DFT results

Compound, Space group, Functional, Remark, Result
Ca4ClF3At4, I-42m, r2SCAN+D3(BJ), -, conduction-band effective mass 0.28 m₀
ZrRhPt, P63/mmc, PET-MAD-S 1.6 (machine-learned potential), -, atomic volume 16.6 A^3/atom
In₂AlP₂As, P3m1, r²SCAN, -, conduction-band effective mass 0.10 m₀
Fe₂Co₂PtNi, P4/mmm, EAM (force field), without LO-TO splitting, highest-frequency Γ mode without LO–TO splitting 285 1/cm